Calculated properties

the reaction Ru(CH2CHCHCH2)(PhEt)* → Ru(CH2CHCHCH)(PhEt)* + H* on Ru(0001) precovered with 7.5 CO per nm², 1.59 nm² cell, PhEt: ethylbenzene
functional: harmonic transition-state theory on optB88-vdW//rev-vdW-DF2
remark: the same calculation in rev-vdW-DF2 missed its lab check on clean surfaces' barriers; an adsorbate's ring lies on the surface, and has nearly left its metal; an adsorbed state may be short-lived; may be too fast, as any rise to the separated fragments isn't counted
decadic logarithm of the forward rate coefficient in s⁻¹ at 200 °C: 9.8
decadic logarithm of the forward rate coefficient in s⁻¹ at 300 °C: 10.5
decadic logarithm of the forward rate coefficient in s⁻¹ at 400 °C: 11.0

Ru(CO)₄* → Ru(CO)₃* + CO* on RuAl(100) with Al termination and a CH₃ precoverage of 5.6 per nm², cell cross-section 1.07 nm^2
functional: harmonic transition-state theory on rev-vdW-DF2
remark: this method missed its lab check on clean surfaces' barriers; the layer rearranges into a higher form than its reference, and a lower one may exist; may be too fast, as any rise to the separated fragments isn't counted
decadic logarithm of the forward rate coefficient in s⁻¹ at 200 °C: 11.7
decadic logarithm of the forward rate coefficient in s⁻¹ at 300 °C: 11.9
decadic logarithm of the forward rate coefficient in s⁻¹ at 400 °C: 12.0
log10(sr) at 300 °C, with sr the reactive sticking coefficient without blocking by the layer: 0.0

the reaction SiH3N(CH3)2* → SiH2N(CH3)2* + H* on Si-terminated tetragonal MoSi2(112) precovered with 1.8 C6H6 per nm², 1.65 nm² cell
functional: harmonic transition-state theory on optB88-vdW//rev-vdW-DF2
remark: the same calculation in rev-vdW-DF2 missed its lab check on clean surfaces' barriers; an adsorbed state may be short-lived; the barrier may be too high, as the path starts above the reactants' lowest state; may be too fast, as any rise to the separated fragments isn't counted
decadic logarithm of the forward rate coefficient in s⁻¹ at 200 °C: 7.0
decadic logarithm of the forward rate coefficient in s⁻¹ at 300 °C: 8.2
decadic logarithm of the forward rate coefficient in s⁻¹ at 400 °C: 9.0

reaction NiCp(NO)* → Ni(cyclo[CCHCHCHCH])(NO)* + H* on Al/Ni-terminated NiAl(110) precovered with 3.0 (Cp) per nm², cell cross-section 1.64 nm^2
functional: harmonic transition-state theory on r2SCAN+rVV10//rev-vdW-DF2
remark: the same calculation in rev-vdW-DF2 missed its lab check on clean surfaces' barriers; may be too fast, as any rise to the separated fragments isn't counted
decadic logarithm of the forward rate coefficient in s⁻¹ at 200 °C: -5.3
decadic logarithm of the forward rate coefficient in s⁻¹ at 300 °C: -2.1
decadic logarithm of the forward rate coefficient in s⁻¹ at 400 °C: 0.1

reaction Rh(hfac)(CO)2* + H* → Rh(CO)2* + Hhfac* on Rh(100), Hhfac: hexafluoroacetylacetone (enol), hfac: hexafluoroacetylacetonate
functional: harmonic transition-state theory on RPBE//rev-vdW-DF2
log10 of the forward rate coefficient in s⁻¹ per surface site at 200 °C, for unit coverages of the reactants: -1.2
log10 of the forward rate coefficient in s⁻¹ per surface site at 300 °C, for unit coverages of the reactants: 1.5
log10 of the forward rate coefficient in s⁻¹ per surface site at 400 °C, for unit coverages of the reactants: 3.3
log10 kb (s⁻¹ per site, unit coverages) at 300 °C: 1.0

decomposition of CH₃CCHC(CH₂)O* into CH₂CCHC(CH₂)O* and H* over Ni/Si-terminated NiSi(010) (lattice constants ordered b < a < c)
functional: harmonic transition-state theory on r2SCAN+rVV10//rev-vdW-DF2
remark: the same calculation in rev-vdW-DF2 missed its lab check on barriers
decadic logarithm of the forward rate coefficient in s⁻¹ at 200 °C: 3.2
decadic logarithm of the forward rate coefficient in s⁻¹ at 300 °C: 4.8
decadic logarithm of the forward rate coefficient in s⁻¹ at 400 °C: 6.0
log10 kb (s⁻¹ per site, unit coverages) at 300 °C: 4.1

H abstraction from SiH₄* forming SiH₃* and H* on Mo(321) functionalized with 1.8 acac per nm², 1.67 nm² cell, acac: acetylacetonate
functional: harmonic transition-state theory on r2SCAN+rVV10//rev-vdW-DF2
remark: the same calculation in rev-vdW-DF2 missed its lab check on clean surfaces' barriers; an adsorbed state may be short-lived; it may split as it lands; the layer has a lower arrangement that the search missed
decadic logarithm of the forward rate coefficient in s⁻¹ at 200 °C: 12.4
decadic logarithm of the forward rate coefficient in s⁻¹ at 300 °C: 12.5
decadic logarithm of the forward rate coefficient in s⁻¹ at 400 °C: 12.6

reaction Cu(dmap)2* → Cu(dmap)* + dmap* on Al-terminated θ-CuAl2(001) precovered with 10.9 O per nm², 1.83 nm² cell, dmap: 1-dimethylamino-2-propoxide
functional: harmonic transition-state theory on r2SCAN+rVV10//rev-vdW-DF2
remark: the same calculation in rev-vdW-DF2 missed its lab check on clean surfaces' barriers; the surface itself rearranges; the layer rearranges into a higher form than its reference, and a lower one may exist; an adsorbed state may be short-lived; it may split as it lands; the layer has a lower arrangement that the search missed
decadic logarithm of the forward rate coefficient in s⁻¹ at 200 °C: 5.3
decadic logarithm of the forward rate coefficient in s⁻¹ at 300 °C: 6.4
decadic logarithm of the forward rate coefficient in s⁻¹ at 400 °C: 7.1

reaction Ir(C2H4)2(acac)* → Ir(C2H4)2* + acac* on Ir(111) precovered with 5.6 CO per nm², 1.61 nm² cell, acac: acetylacetonate
functional: harmonic transition-state theory on r2SCAN+rVV10//rev-vdW-DF2
remark: the same calculation in rev-vdW-DF2 missed its lab check on clean surfaces' barriers; DFT didn't follow the whole path; may be too fast, as any rise to the separated fragments isn't counted
decadic logarithm of the forward rate coefficient in s⁻¹ at 200 °C: 6.2
decadic logarithm of the forward rate coefficient in s⁻¹ at 300 °C: 7.4
decadic logarithm of the forward rate coefficient in s⁻¹ at 400 °C: 8.2
log10(sr) at 300 °C, with sr the reactive sticking coefficient without blocking by the layer: 0.0

reaction CoCp(CO)2* → Co(CO)2* + (Cp)* on Si-terminated CoSi2(111) precovered with 2.7 N(CH3)2 per nm², cell cross-section 1.49 nm^2
functional: harmonic transition-state theory on rev-vdW-DF2
remark: this method missed its lab check on clean surfaces' barriers; a lower path may have been missed; the saddle is mainly another motion than the bond's breaking; may be too fast, as any rise to the separated fragments isn't counted; DFT didn't follow the whole path
decadic logarithm of the forward rate coefficient in s⁻¹ at 200 °C: 3.4
decadic logarithm of the forward rate coefficient in s⁻¹ at 300 °C: 5.2
decadic logarithm of the forward rate coefficient in s⁻¹ at 400 °C: 6.5
log10(sr) at 300 °C, with sr the reactive sticking coefficient without blocking by the layer: -2.9

reaction AlH2(N(CH3)3)* → AlH(N(CH3)3)* + H* on Al-terminated D023-ZrAl3(110)
functional: harmonic transition-state theory on rev-vdW-DF2
remark: this method missed its lab check on barriers
decadic logarithm of the forward rate coefficient in s⁻¹ at 200 °C: 10.0
decadic logarithm of the forward rate coefficient in s⁻¹ at 300 °C: 10.6
decadic logarithm of the forward rate coefficient in s⁻¹ at 400 °C: 11.1
log10 kb (s⁻¹ per site, unit coverages) at 300 °C: 11.5

the reaction Ti(CH3CH(CH2)O)* → Ti* + CH3CH(CH2)O* on Si/Ti-terminated C54-TiSi2(131) (axes a < b < c)
functional: harmonic transition-state theory on optB88-vdW//rev-vdW-DF2
remark: the same calculation in rev-vdW-DF2 missed its lab check on barriers
decadic logarithm of the forward rate coefficient in s⁻¹ at 200 °C: 2.5
decadic logarithm of the forward rate coefficient in s⁻¹ at 300 °C: 4.2
decadic logarithm of the forward rate coefficient in s⁻¹ at 400 °C: 5.4
log10 kb (s⁻¹ per site, unit coverages) at 300 °C: 9.5

the reaction CHCHCHCHCH* → CHCHCHCH* + CH* on Al-terminated Ni2Al3(10-11)
functional: harmonic transition-state theory on r2SCAN+rVV10//rev-vdW-DF2
remark: the same calculation in rev-vdW-DF2 missed its lab check on barriers
decadic logarithm of the forward rate coefficient in s⁻¹ at 200 °C: 4.3
decadic logarithm of the forward rate coefficient in s⁻¹ at 300 °C: 5.9
decadic logarithm of the forward rate coefficient in s⁻¹ at 400 °C: 7.1
log10 kb (s⁻¹ per site, unit coverages) at 300 °C: -1.4

reaction Hf(NH)Br₄* + H* → Hf(NH)Br₃* + HBr* on the Hf/N-terminated HfN(100) surface
functional: harmonic transition-state theory on RPBE//rev-vdW-DF2
remark: a much lower path may exist; the path's real top is probably higher; only an estimate, as no saddle converged; a reactant or product has no intact minimum
log10 of the forward rate coefficient in s⁻¹ per surface site at 200 °C, for unit coverages of the reactants: -11.9
log10 of the forward rate coefficient in s⁻¹ per surface site at 300 °C, for unit coverages of the reactants: -7.5
log10 of the forward rate coefficient in s⁻¹ per surface site at 400 °C, for unit coverages of the reactants: -4.4